At the HSE06 level, rhombohedral Li₂TaNbO₆ (R3) (remark: doubtful: it includes the strain energy of another functional's geometry) shows a mixing enthalpy with respect to R3c LiNbO₃ and R3c LiTaO₃ of 2.438 meV/atom.